Computed values

* amorphous Al2O3 with 7.2 OH per 100 Å² of surface, reaction O-H* + BuCCH → O-(BuCCH·H)* (BuCCH = 1-hexyne), 1.11 nm² cell, gas at 10 Pa: transition-state theory on optB88-vdW//r2SCAN+rVV10 (remark: r2SCAN+rVV10 missed its lab check on sticking probabilities; includes a surface proton's move; one patch of a glass that a learned potential made; other bonds change too; the slab has a lower form) activation energy for reaction out of the adsorbed state from the Arrhenius equation at 250 °C 1.35 eV, common logarithm of the forward reaction rate coefficient (per second, from the adsorbed state) at 250 °C -2.1, common logarithm of the rate coefficient for the reverse process (per second) at 250 °C 1.7, log10(forward TOF / s⁻¹) at 250 °C, without the back reaction -6.5
* ScGe2 [Cmcm]: RPBE + Boltzmann transport (remark: the same calculation in r2SCAN missed its lab check) EMFP at 295 K, ∥ a (ρλ product / phonon-limited resistivity) 6.48 nm, b-axis electron mean free path at 295 K, ρλ/ρph 6.10 nm, electron mean free path in the c direction at 295 K, as the ρλ product over the electron-phonon resistivity 6.92 nm, current-weighted electron mean free path along the a axis at 295 K 6.91 nm, current-weighted electron MFP along b at 295 K 6.64 nm, electron mean free path along [001], weighted by contribution to the current, at 295 K 7.25 nm